First-principles data

According to r2SCAN, Si at the bcc W Σ17 (530)[001] symmetric tilt grain boundary (substituting for W 0.6 Å from the boundary plane, one solute atom per 0.88 nm²) (remark: this method missed its lab check) has an energy change on moving the solute from a substitutional site in bulk W to the segregation site of -1.24 eV.